* Y2RuPt3Ga4 (P-4m2): r²SCAN rigidity modulus 32.6 GPa, E 90.7 GPa, Poisson's ratio σ 0.39, density ρ 10.4 g/cc, bulk modulus 141 GPa, universal anisotropy index (5G_V/GR + KV/KR − 6) 0.16
* BiFeCr2O8 (C2/m): r²SCAN+U rigidity modulus 91.9 GPa, E 238 GPa, Poisson's ratio σ 0.29, density ρ 6.34 g/cc, bulk modulus 185 GPa, universal anisotropy index (5G_V/GR + KV/KR − 6) 2.0
* Ba2AlSbS5 (Pnma): r²SCAN+rVV10 rigidity modulus 19.8 GPa, E 49.7 GPa, Poisson's ratio σ 0.26, density ρ 4.01 g/cc, bulk modulus 33.5 GPa, universal anisotropy index (5G_V/GR + KV/KR − 6) 0.57
* CaRuN3 (P2/m): r²SCAN rigidity modulus 48.6 GPa, E 123 GPa, Poisson's ratio σ 0.27, density ρ 4.79 g/cc, bulk modulus 58.8 GPa, universal anisotropy index (5G_V/GR + KV/KR − 6) 4.7